[r2SCAN meta-GGA] Mo6GeSi [Pm-3, No. 200]: volume = 14.8 Å³ per atom